PBEsol gives Ni5Ir in Cm a shortest interatomic distance of 2.442 Å.

r2SCAN predicts that Sn2Ni3CuAu in Cm has a shortest interatomic distance of 2.356 Å.

PBEsol gives NiCo4 in C2/m a shortest interatomic distance of 2.436 Å.